{"formula": "Ir(111) slab with a p(2×2) array of O adatoms in threefold fcc positions (¼ monolayer)", "case": "surface Ir atom (bonded to 9 Ir, and to Cl of the adsorbate; 1.2 Å below the adsorbate-free surface's top heavy atom; one of 2 alike) beside intact adsorbed MoO2Cl2, θ = 0.98 nm⁻²", "xc": "r²SCAN on r²SCAN+rVV10 geometries", "remark": "a bond of the surface opens", "ground-state Bader charge of Ir [e]": 0.08, "final-state partial charge on Ir from Bader analysis, including the charge of the core hole [e]": -0.08, "range of initial-state Ir 4f7/2 core-level shifts among like atoms (max − min) [eV]": 0.23}